Compound & Symmetry & Case & Theory & Net moment [μB per atom] \\
\hline
orthorhombic CrRuP & Pnma & (001) in-plane biaxial strain of +2.4%, no out-of-plane cell relaxation & GGA-PBEsol & 0.0 \\